DFT results

bare Ru(0001) versus β-Si3N4(0001) with 6.0 Cl and 6.0 NH per nm², initial uptake of tricarbonyl(trimethylenemethane)ruthenium with no inhibitor, precursor supplied at 10 Pa; transition-state theory on rev-vdW-DF2//r2SCAN+rVV10 (no better than guessing on published processes) (remark: this method missed its lab check on sticking probabilities; first steps on ideal surfaces, not a film's selectivity; this approach missed its lab check on selectivity; uptake on Ru(0001) may be too high); log10 uptake-rate ratio, Ru(0001) vs. Cl-terminated Si3N4, at 150 °C 22.2; log10 uptake-rate ratio, Ru(0001) vs. Cl-terminated Si3N4, at 250 °C 18.6; log10 uptake-rate ratio, Ru(0001) vs. Cl-terminated Si3N4, at 350 °C 16.1